DFT results

With PBEsol, we obtain for a neutral Si interstitial in GeSi4 (R3m) (30-atom cell) a greatest distance moved by any host atom of 0.210 angstrom.
Calculations on a neutral antimony self-interstitial (Sb_i) in NaSbSSe (R3m) (supercell of 28 atoms) with PBE yield a greatest distance moved by any host atom of 1.409 angstrom.
With PBEsol, we obtain for a neutral Cu interstitial in Cu (Fm-3m) (27-atom cell) a greatest distance moved by any host atom of 0.336 angstrom.
With PBE+D3(BJ), we obtain for a neutral lithium interstitial (Li_i) in CdI2-type MgBr2 (-0.5% biaxial strain in the (0001) plane, 27-atom supercell) a greatest distance moved by any host atom of 0.172 angstrom.